formula & symmetry & case & method & density of states within about 0.2 eV of the Fermi level [states/eV per atom] & spin polarisation near the Fermi level [%] & largest spin moment on one atom [μB] \\
\hline
trigonal SrMn$_2$P$_2$ & P-3m1 & (11-20)-oriented surface, 5.7 Å thick film & DFT (r2SCAN) & 0.492 & 38.45 & 3.118 \\